DFT results

Compound, System, Theory, Remark, Result
Zn(C2H5)(acac)* → Zn(C2H5)* + acac* on Ru(0001), acac: acetylacetonate, RPBE//rev-vdW-DF2, this method puts whole depositions too far uphill, "reaction energy E_rxn, non-interacting separate adsorbates -0.55 eV"
Rh(CH2CHCH2)3* + O* → Rh(CH2CHCH2)2(CH2CHCH)* + OH* on Rh(111), -, optB88-vdW//rev-vdW-DF2, this method puts whole depositions too far uphill, "reaction energy E_rxn, non-interacting separate adsorbates -1.96 eV"
scission of surface-bound Al(C2H5)Cl2 into surface-bound AlCl2 and C2H5 on the Al termination of θ-CuAl2(001), -, optB88-vdW//rev-vdW-DF2, this method puts whole depositions too far uphill, "reaction energy E_rxn, non-interacting separate adsorbates 0.09 eV"
clean copper (111) surface, "reaction [C5H7O2]* + AlMe2(OiPr) → Me* + [C5H7O2]AlMe(OiPr)* (AlMe2(OiPr) = isopropoxodimethylaluminium) at a full inhibitor layer of acetylacetone (enol) (bound by Hacac → C5H7O2* + ½ H2; 2.7 per nm²), 1.48 nm² cell", rev-vdW-DF2//r²SCAN+rVV10, "not checked against measurements; a product has no bond to the surface, and might desorb", "reaction energy to the adsorbed products, relative to the separated reactants -2.25 eV"